{"formula": "ZnTi", "sg": "P4/nmm, No. 129", "xc": "r2SCAN", "E_f [eV/atom]": -0.18}
{"formula": "TaVW4Mo2", "sg": "P-4m2, No. 115", "xc": "r2SCAN", "E_f [eV/atom]": -0.10}
{"formula": "Sr2MnSeO6", "sg": "I4/m, No. 87", "xc": "PBEsol", "remark": "not the ground state", "E_f [eV/atom]": -2.00}
{"formula": "Fe3Ga2Al", "sg": "P4/mmm, No. 123", "xc": "PBEsol", "E_f [eV/atom]": -0.21}
{"formula": "Sr4PbTe5", "sg": "I4/m, No. 87", "xc": "mBEEF", "E_f [eV/atom]": -1.65}
{"formula": "Cd2HgZn2S5", "sg": "R3m, No. 160", "xc": "PET-OMAD-S+D3(BJ) (machine-learned potential)", "E_f [eV/atom]": -0.63}
{"formula": "Rb2KNbO4", "sg": "I-42m, No. 121", "xc": "LDA", "remark": "doubtful: it includes the strain energy of another functional's geometry", "E_f [eV/atom]": -2.39}
{"formula": "Pb5S2SeTe2", "sg": "C2/m, No. 12", "xc": "PBEsol", "E_f [eV/atom]": -0.46}
{"formula": "ordered Ta0.4Nb0.6N", "sg": "P-6m2, No. 187", "xc": "WC", "remark": "doubtful: it includes the strain energy of another functional's geometry", "E_f [eV/atom]": -1.56}
{"formula": "AgCuHfSe3", "sg": "Cmcm, No. 63", "xc": "PET-OMAD-S (machine-learned potential)", "E_f [eV/atom]": -0.66}
{"formula": "IrPdCuGa", "sg": "F-43m, No. 216", "xc": "LDA", "E_f [eV/atom]": -0.32}
{"formula": "CrMo2Co6Zn3", "sg": "Cmmm, No. 65", "xc": "HSE06", "E_f [eV/atom]": 0.50}